DFT results

MgCd₂Zn₃Te₆ [#8] (under biaxial strain of -0.75% in the (010) plane) was studied in HSE06, where its computed smallest direct gap equals 1.872 eV.
Within PBE0, C₂N₂S₃ [#62] is found to have a computed smallest direct gap of 4.508 eV.